{"compound": "Mo at the Σ11 (113)[1-10] symmetric tilt grain boundary in fcc Cu", "system": "substituting for Cu, 4.72 solute atoms per nm²", "method": "PBEsol + Landauer transport", "remark": "the same calculation in r2SCAN missed its lab check on pure metals' clean boundaries; what a magnetic solute adds depends strongly on the functional; the functionals differ on the solute's moment; may not be converged; its magnetic state is unsure", "specific resistance of one spin channel alone (spin up) [fΩ m²]": 2.27, "specific resistance of one spin channel alone (spin down) [fΩ m²]": 2.27}